According to r2SCANh, zinc-blende GeSi (space group F-43m) has an energy of formation of 0.01 eV per atom.
According to r²SCAN, Al1 K1 Te2 (space group I4/mcm) has a shear modulus of 13.9 GPa and a Young's modulus of 34.2 GPa.
At the PBEsol level, LaZrIr (space group P4/nmm) shows a density of 9.70 g/cm³, an energy above competing phases of -2 meV/atom and a states at Fermi level of 1.05 per eV per atom.
According to r²SCAN, Heusler Co2MnGa (space group Fm-3m) has a width of the hyperbolic range of photon energy of 0.00 eV, a chroma C* of 6, a lightness L* of 76, a redness a* of 0.00, a yellowness b* of -6 and a least plasma energy over polarisations of 3.28 eV.
At the r2SCAN+rVV10 level, Cd1 O1 P1 Pr1 (space group R-3m) shows a shear modulus of 49 GPa and a Young's modulus of 124 GPa.
According to r2SCAN+rVV10, rock salt YP (space group Fm-3m) has a bulk modulus of 92 GPa.
At the r2SCAN with independent particles and HSE06's gap, where absorption reaches 1 per μm level, Li2SnSe3 (space group Cc) shows a photon energy at which absorption reaches 1 per μm of 2.42 eV.
According to r2SCAN+DMFT at 600 K with a fixed double counting, paramagnetic, with an assumed rate for phonons, Co5 Fe11 (space group P4/mmm) has a resistivity at 600 K by DMFT of 72 μΩ cm and a Seebeck coefficient at 600 K by DMFT of -1.4 μV/K.
At the r²SCAN level, ScVP (space group Pnma) shows a highest vibration at Γ, without the longitudinal shift of 385 cm⁻¹, a lowest optical vibration of 166 cm⁻¹ and a root-mean-square frequency of the vibrations of 276.9 cm⁻¹.
At the PBEsol, at 300 K with vibrations level, Co1 In8 Tm2 (space group P4/mmm) shows a volume at 300 K with vibrations by PBEsol of 22.23 Å³ per atom.
According to r2SCAN, with independent particles, As3 Ba2 Y1 (space group C2/m) has a film's extinction coefficient k at 193 nm of 1.91 and a film's refractive index n at 193 nm of 1.91.
According to anisotropic Eliashberg theory in r2SCAN, Al3 Ir1 (space group P6_3/mmc) has a superconducting temperature by anisotropic Eliashberg theory in r2SCAN of 3.4 K.
According to r²SCAN, TbCuSn2 (space group P4/nmm) has a density of 8.53 g/cm³, an energy above competing phases of 28 meV/atom and a states at Fermi level of 0.43 per eV per atom.
According to phonons at Γ and the response to a field (r2SCAN), Zn2PbSiAs4 (space group I-4) has a static permittivity, as AMSET was given it of 18.9 and a polar phonon's effective energy of 22 meV.
According to r²SCAN, Fe4 Sc1 Si2 (space group Pnnm) (spin polarisation off) has an energy of formation of -0.13 eV per atom.
According to r2SCAN+rVV10, Cu2 Mg1 Sn1 Te4 (space group I-42m) has a shear modulus of 19 GPa and a Young's modulus of 51 GPa.